| Crystal | Space group | Case | Theory | Remark | Result |
|---|---|---|---|---|---|
| massicot (PbO) | - | +1% strain applied along the [010] axis | rev-vdW-DF2 | - | median energy of the optical transitions 4.660 eV; energy relative to the unstrained cell 0.047 meV/atom; uniaxial stress, positive in tension 0.313 GPa |
| Ga₆As₃P₂Sb | Cm | - | LDA | - | median energy of the optical transitions 2.895 eV |
| Ba2ZrTiO6 | P4/mmm | - | mBJ | - | median energy of the optical transitions 8.108 eV |
| cubic antiperovskite Ca₃GeO | - | - | mTASK | doubtful | median energy of the optical transitions 3.679 eV |
| Ag₂CaSiS₄ | Pmn2₁ | +3% (001) biaxial strain | PBEsol | - | median energy of the optical transitions 5.453 eV; energy relative to the unstrained cell 9.085 meV/atom; mean in-plane stress, positive in tension 2.233 GPa |
| GeCO₄ | I-4 | - | PBEsol | - | median energy of the optical transitions 10.41 eV; shear modulus (Hill average) 38.32 GPa; Young's modulus (Hill average) 95.00 GPa; elastic constant C11 119.0 GPa; elastic constant C12 2.07 GPa |
| tetragonal BiOBr | P4/nmm | - | LDA | - | median energy of the optical transitions 5.232 eV; hole mass (harmonic mean over directions) 1.034 m_e |
| Hf2Zr2S7Se | P3m1 | - | r²SCAN+rVV10 | - | median energy of the optical transitions 4.438 eV |
| InGa₆P₄Sb₃ | Cm | - | mTASK | - | median energy of the optical transitions 4.682 eV |
| orthorhombic CsPbBr₃ | - | - | MGGAC | - | median energy of the optical transitions 7.145 eV |
| Ge₂SSeTe₂ | P2 | constrained to the Sn₂SSeTe₂ lattice | r²SCAN | - | median energy of the optical transitions 2.062 eV |
| Al2SbP | I-42d | - | r²SCAN | - | median energy of the optical transitions 4.483 eV |
| Na₂HF | P4/mmm | - | r²SCAN | - | median energy of the optical transitions 8.412 eV |
| PbCu₃InS₄ | Ama2 | - | vdW-DF2 | - | median energy of the optical transitions 3.447 eV |
| LaY₅Sc₂O₁₂ | P1 | at p = 6 GPa | r²SCAN | - | median energy of the optical transitions 9.397 eV |
| K₂SnH₅F | I4mm | - | r²SCAN | - | median energy of the optical transitions 7.824 eV |
| CsICl6 | R-3 | -1.5% biaxial strain in the (0001) plane | PBEsol | - | median energy of the optical transitions 4.359 eV; energy relative to the unstrained cell 2.031 meV/atom; mean in-plane stress, positive in tension -0.342 GPa |
| In₄Al₂Sb₃As₃ | P-4m2 | +2.4% (001) biaxial strain | TASK | - | median energy of the optical transitions 4.285 eV |
| LiAg₂Cl₃ | Fmmm | - | LDA | - | median energy of the optical transitions 7.149 eV |
| Sc₄TeSe₅ | C2 | - | GAM | - | median energy of the optical transitions 2.994 eV |
| Be6CdHgSe8 | F-43m | on the lattice of Be6CdHgS8 | r²SCAN | - | median energy of the optical transitions 6.785 eV |
| PtS2O8 | C2/m | - | rev-vdW-DF2 | - | median energy of the optical transitions 5.638 eV |
| Ag₂HgSnS₃Se | Cm | - | r²SCAN | - | median energy of the optical transitions 3.817 eV |
| Cs2Zn2SbP | P-6m2 | - | r²SCAN | - | median energy of the optical transitions 3.425 eV |